DFT results

Formula & Case & Method & Remark & Result \\
\hline
clean (10$\bar{1}$0) face of AlN & reaction NH3(g) → NH2* + H* (dissociative adsorption; NH2 goes to the Al atom and H to the N atom) at two bonded surface atoms (bare Al and bare N), 1.23 nm² cell & r2SCAN+rVV10 & - & change in activation energy on including ZPE, with the adsorbed state as the initial state -0.15 eV; ZPE(TS) − ZPE(separated reactants) -0.03 eV; change in zero-point energy on adsorption, before reaction 0.12 eV; ΔE$_{ZPE}$ of the product state, referenced to the separated reactants 0.06 eV \\
β-Si3N4(0001) with 6.0 NH2 and 6.0 NH per nm² & reaction N-SiH3* + NH3 + NH3 → N-SiH2(NH2)* + H2 + NH3 (co-reactant's ligand exchange; following N-H* + SiH3(NiPr2) → N-SiH3* + HNiPr2; the grafted Si is bonded to one NH of the surface), 1.50 nm² cell & r2SCAN+rVV10 & - & change in activation energy on including ZPE, with the adsorbed state as the initial state -0.01 eV; ZPE(TS) − ZPE(separated reactants) 0.13 eV; zero-point correction to the co-adsorption energy of both molecules before reaction 0.13 eV; zero-point vibrational energy (ZPVE) correction to the reaction energy between separated reactants and separated products -0.15 eV \\
clean GaAs(001)-β2(2×4) & reaction H2S(g) → SH* + H* (dissociative adsorption; SH goes to the Ga atom and H to the As atom) at a threefold atom at the trench's edge and the dimer atom that it bears (bare Ga and bare As), 2.55 nm² cell & r2SCAN+rVV10 & - & change in activation energy on including ZPE, with the adsorbed state as the initial state -0.09 eV; ZPE(TS) − ZPE(separated reactants) -0.03 eV; change in zero-point energy on adsorption, before reaction 0.07 eV; ΔE$_{ZPE}$ of the product state, referenced to the separated reactants 0.05 eV \\
otherwise H-covered GaN(0001), strained by −1.5% in its plane & reaction CH3* + H* → CH4(g) (recombinative desorption) at two neighbouring top atoms (Ga-CH3 and Ga-H), H on three top atoms in four, 1.02 nm² cell & r2SCAN+rVV10 & - & zero-point correction to the activation barrier -0.08 eV; zero-point energy correction to the reaction energy to the separated products 0.01 eV \\
2×1-reconstructed Si(001), otherwise H-terminated & reaction Si2H6(g) → SiH3* + SiH3* (dissociative adsorption) at neighbouring atoms of two dimers in one row (bare Ge and bare Ge), 2.36 nm² cell & r2SCAN+rVV10 & - & change in activation energy on including ZPE, with the adsorbed state as the initial state 0.00 eV; ZPE(TS) − ZPE(separated reactants) 0.03 eV; change in zero-point energy on adsorption, before reaction 0.02 eV; ΔE$_{ZPE}$ of the product state, referenced to the separated reactants 0.05 eV \\
amorphous SiO2 with 4.1 OH per nm² & etch step (*O)Si(OH)3 + H2O(g) → *OH + Si(OH)4(g) (H2O breaking the last Si-O back bond; once the site has reacted with 1 H2O), at a site where one Si atom starts bonded to O at 1.61, O at 1.62, O at 1.63, O at 1.64 Å, 1.45 nm² cell & r2SCAN+rVV10 & one patch of a glass that a learned potential made; one site of one small amorphous model; the surface is metastable, as it has a lower form & ZPE(TS) − ZPE(adsorbed state) -0.10 eV; ΔZPE of the transition state relative to the separated reactants 0.01 eV; ZPVE correction to the adsorption energy before reaction 0.11 eV; zero-point vibrational energy correction to the overall reaction energy, separated reactants to separated products 0.00 eV \\
hydroxylated wurtzite ZnO(10-10), with 3.0 terminal OH, 3.0 bridging OH and 3.0 H2O per nm² & reaction O-H* + Hf(NEtMe)4 → O-Hf(NEtMe)3* + HNEtMe (first ligand exchange), 1.34 nm² cell & r2SCAN+rVV10 & - & change in activation energy on including ZPE, with the adsorbed state as the initial state -0.07 eV; ZPE(TS) − ZPE(separated reactants) -0.08 eV; change in zero-point energy on adsorption, before reaction 0.00 eV; zero-point vibrational energy (ZPVE) correction to the reaction energy between separated reactants and separated products 0.03 eV \\
clean (0001) surface of Ru & reaction W(CO)5* → W(CO)4* + CO* (further dissociation; following W(CO)6 → W(CO)5* + CO*; the grafted W is bonded to four Ru of the surface), 1.01 nm² cell & r2SCAN+rVV10 & the saddle may be that of another motion & zero-point correction to the activation barrier (from an intermediate) 0.01 eV \\
bare Si(001)-(2×1) surface, biaxial strain −1.5% & reaction Si2H6(g) → Si2H5* + H* (dissociative adsorption) at the two atoms of one dimer (bare Si and bare Si), 2.29 nm² cell & r2SCAN+rVV10 & - & change in activation energy on including ZPE, with the adsorbed state as the initial state -0.01 eV; ZPE(TS) − ZPE(separated reactants) 0.00 eV; change in zero-point energy on adsorption, before reaction 0.02 eV; ΔE$_{ZPE}$ of the product state, referenced to the separated reactants 0.04 eV \\
GaN (10$\bar{1}$0) (clean, 1 In in nearest like top-layer site not bonded to reaction site) & reaction Ga(CH3)3(g) → Ga(CH3)2* + CH3* (dissociative adsorption; Ga(CH3)2 goes to the N atom and CH3 to the Ga atom) at two bonded surface atoms (bare Ga and bare N), 1.32 nm² cell & r2SCAN+rVV10 & - & change in activation energy on including ZPE, with the adsorbed state as the initial state -0.02 eV; ZPE(TS) − ZPE(separated reactants) 0.02 eV; change in zero-point energy on adsorption, before reaction 0.04 eV; ΔE$_{ZPE}$ of the product state, referenced to the separated reactants 0.07 eV \\
4H-SiC(11$\bar{2}$0), otherwise H-terminated & reaction H(g) + Cl* → HCl(g) (abstraction by a radical) at a surface Si atom, a neighbouring C bears H, 1.07 nm² cell & r2SCAN+rVV10 & - & change in activation energy on including ZPE, with the adsorbed state as the initial state 0.03 eV; ZPE(TS) − ZPE(separated reactants) 0.05 eV; change in zero-point energy on adsorption, before reaction 0.02 eV; zero-point vibrational energy (ZPVE) correction to the reaction energy between separated reactants and separated products 0.13 eV \\
bare Ge(001)-(2×1) surface, biaxial strain +1.5% & reaction Ge2H6(g) → GeH3* + GeH3* (dissociative adsorption; the two halves go to the two atoms of one dimer) at whichever two nearby dimer atoms give the lowest path (bare Ge and bare Ge), 2.64 nm² cell & r2SCAN+rVV10 & - & change in activation energy on including ZPE, with the adsorbed state as the initial state -0.01 eV; ZPE(TS) − ZPE(separated reactants) 0.00 eV; change in zero-point energy on adsorption, before reaction 0.00 eV; ΔE$_{ZPE}$ of the product state, referenced to the separated reactants 0.02 eV \\
(100) HfF$_{4}$ & ligand transfer F* + AlCl(CH3)2 → Cl* + AlF(CH3)2, which hands Cl to a top Hf atom (originally bonded to 6 F), 1.52 nm² cell & r2SCAN+rVV10 & - & ZPE(TS) − ZPE(adsorbed state) -0.01 eV; ΔZPE of the transition state relative to the separated reactants 0.06 eV; ZPVE correction to the adsorption energy before reaction 0.07 eV; zero-point vibrational energy correction to the overall reaction energy, separated reactants to separated products 0.00 eV \\
α-AlF$_{3}$(01$\bar{1}$2) with an added AlF$_{3}$ monomer & ligand transfer F* + AlCl(CH3)2 → CH3* + AlFCl(CH3), which hands CH3 to the added Al atom (originally bonded to 5 F), 1.92 nm² cell & r2SCAN+rVV10 & - & ZPE(TS) − ZPE(adsorbed state) -0.02 eV; ΔZPE of the transition state relative to the separated reactants 0.04 eV; ZPVE correction to the adsorption energy before reaction 0.06 eV; zero-point vibrational energy correction to the overall reaction energy, separated reactants to separated products 0.00 eV \\
pristine anatase TiO$_{2}$(101) & etch step *TiCl + HCl(g) → *TiCl-Cl + H (on 1 O) (HCl splitting its H-Cl bond; once the site has reacted with 1 HCl), 1.16 nm² cell & r2SCAN+rVV10 & the saddle covers only a later part of the step & ZPE(TS) − ZPE(adsorbed state) -0.03 eV; ΔZPE of the transition state relative to the separated reactants 0.02 eV \\
otherwise H-covered Si(001)-2×1 & reaction Cl* + H* → HCl(g) (recombinative desorption) at neighbouring atoms of two dimers in one row (Si-Cl and Sn-H), 2.36 nm² cell & r2SCAN+rVV10 & the saddle may be that of another motion & zero-point correction to the activation barrier -0.02 eV \\
bare Cu(100) & etch step CH3Cl(g) → CH3 (on 2 Cu) + Cl (on 4 Cu) (CH3Cl breaking its C-Cl bond), 1.01 nm² cell & r2SCAN+rVV10 & - & ZPE(TS) − ZPE(adsorbed state) -0.11 eV; ΔZPE of the transition state relative to the separated reactants -0.08 eV; ZPVE correction to the adsorption energy before reaction 0.02 eV; zero-point contribution to the reaction energy, referenced to the separated reactants and taken to the product -0.07 eV \\
clean (110) surface of Mo & reaction AlMe2* → AlMe* + Me* (further dissociation; following AlMe3 → AlMe2* + Me*; the grafted Al is bonded to three Mo of the surface), 1.12 nm² cell & r2SCAN+rVV10 & - & zero-point correction to the activation barrier -0.01 eV; ZPE correction to the reaction energy 0.00 eV \\
m-HfO$_{2}$($\bar{1}$11) surface with mixed hydroxylation, 2.3 bridging and 2.3 terminal OH per nm² & reaction O-H* + HfCp(NMe2)3 → O-Hf(C5H5)(NMe2)2* + HNMe2 (first ligand exchange), 1.31 nm² cell & r2SCAN+rVV10 & - & change in activation energy on including ZPE, with the adsorbed state as the initial state -0.08 eV; ZPE(TS) − ZPE(separated reactants) -0.06 eV; change in zero-point energy on adsorption, before reaction 0.02 eV \\
clean (0001) surface of Ti & reaction MoCl5 → MoCl4* + Cl* (dissociative adsorption), 1.19 nm² cell & r2SCAN+rVV10 & r2SCAN+rVV10's magnetism here may be an artefact & change in activation energy on including ZPE, with the adsorbed state as the initial state -0.01 eV; ZPE(TS) − ZPE(separated reactants) 0.02 eV; change in zero-point energy on adsorption, before reaction 0.03 eV; ΔE$_{ZPE}$ of the product state, referenced to the separated reactants 0.03 eV \\
Cl/Si(001)-(2×1) with one subsurface P atom under the active site & reaction H2(g) + Cl* → H* + HCl(g) (exchange with a surface group; the two bonds swap partners) at a surface Si atom, 2.36 nm² cell & r2SCAN+rVV10 & - & change in activation energy on including ZPE, with the adsorbed state as the initial state 0.04 eV; ZPE(TS) − ZPE(separated reactants) 0.07 eV; change in zero-point energy on adsorption, before reaction 0.03 eV; zero-point vibrational energy (ZPVE) correction to the reaction energy between separated reactants and separated products 0.08 eV \\
non-crystalline Si$_{2}$N$_{2}$O with functional groups at areal densities of 1.7 nm⁻² (NH$_{2}$), 3.4 nm⁻² (OH) and 3.4 nm⁻² (NH) & etch step (*NH)2(*O)SiF + H2O(g) → (*NH)(*O)SiF(OH) + *NH2 (H2O breaking the Si-N back bond), at the Si that starts bonded to F at 1.59, O at 1.64, N at 1.69 and N at 1.71 Å, whose 1.71 Å bond breaks, 1.18 nm² cell & r2SCAN+rVV10 & one patch of a glass that a learned potential made; one site of one small amorphous model; the surface is metastable, as it has a lower form & ΔE$_{ZPE}$, adsorbed reactant to TS -0.09 eV; ΔZPE (separated reactants → TS) 0.02 eV; change in zero-point energy upon adsorption, before reaction 0.12 eV \\
clean Si(001)-(2×1) with one As atom in the nearest equivalent top-layer site not bonded to the reaction site & reaction AsH3(g) → AsH2* + H* (dissociative adsorption) at the two atoms of one dimer (bare Si and bare Si), 2.36 nm² cell & r2SCAN+rVV10 & the adsorbed state is at another site & change in activation energy on including ZPE, with the adsorbed state as the initial state -0.08 eV; change in zero-point energy on adsorption, before reaction 0.07 eV \\
bare Pt(111) & etch step HF(g) → F (on 1 Pt) + H (on 1 Pt) (HF breaking its H-F bond), 1.07 nm² cell & r2SCAN+rVV10 & its electronic state is in doubt & ZPE(TS) − ZPE(adsorbed state) -0.10 eV; ΔZPE of the transition state relative to the separated reactants -0.08 eV; ZPVE correction to the adsorption energy before reaction 0.02 eV; zero-point contribution to the reaction energy, referenced to the separated reactants and taken to the product -0.02 eV \\
bare WC(0001), ending in W & etch step NF3(g) → F (on 3 W) + NF2 (on 1 W) (NF3 breaking its N-F bond), 0.88 nm² cell & r2SCAN+rVV10 & - & ZPE(TS) − ZPE(adsorbed state) -0.05 eV; ΔZPE of the transition state relative to the separated reactants -0.03 eV; ZPVE correction to the adsorption energy before reaction 0.01 eV; zero-point contribution to the reaction energy, referenced to the separated reactants and taken to the product -0.02 eV \\
hydroxyl-terminated β-Ga$_{2}$O$_{3}$(010), 5.8 terminal OH and 5.8 bridging OH per nm² & reaction O-H* + TiCl4 → O-TiCl3* + HCl (first ligand exchange), 1.37 nm² cell & r2SCAN+rVV10 & other bonds change too & zero-point correction to the activation barrier (from an intermediate) -0.15 eV; ZPE(TS) − ZPE(separated reactants) 0.03 eV; zero-point vibrational energy (ZPVE) correction to the reaction energy between separated reactants and separated products -0.11 eV \\